Computed values

* trigonal Cd$_4$Zn$_4$S$_7$Se (P3m1, no. 156): MN15 theoretical minimum direct band gap 3.075 eV
* Al3As2Sb (Imm2): HISS theoretical minimum direct band gap 1.968 eV
* rhombohedral discandium carbide (R-3m, no. 166): DFT-HSE06 (remark: doubtful) theoretical minimum direct band gap 0.354 eV
* monoclinic Y$_4$Se$_3$STe$_2$ (C2, no. 5): r2SCAN+SOC theoretical minimum direct band gap 2.099 eV
* ScHOSe (P21/m): CAM-B3LYP theoretical minimum direct band gap 5.773 eV
* monoclinic Al$_3$P$_2$As (C2/m, no. 12): DFT-HSE06 theoretical minimum direct band gap 1.250 eV
* rhombohedral CsLaSe$_2$ (R-3m, no. 166): DFT (LDA) theoretical minimum direct band gap 2.330 eV
* orthorhombic YScInN$_3$ (Imm2, no. 44): DFT-PBEsol theoretical minimum direct band gap 1.463 eV